DFT results

compound; case; theory; remark; Fermi level above the 4H-SiC VBM at which charge states 0 and -1 have equal formation energy [eV]
interstitial carbon close to the interface of SiO2 with the (11-20) face of 4H-SiC; 0.9 Å into the 4H-SiC from interface 1, bonded to 1 C + 2 Si at charge +2, bonded to 1 C + 3 Si at charge -2; DFT-r2SCAN; "one site in one model; one charge is only metastable; a lower state of another sort isn't counted; the defect moves or rebonds away from this site; the same calculation in HSE06 missed its lab check"; 3.04